DFT results

At the DFT (PBEsol) level, La2Ni2ON3 in No. 69 (remark: doubtful: the cell and its end members may not have kept one structure) shows an energy of mixing from LaNiO2 and LaNiN2 in the P4/mmm structure of -29.55 meV/atom.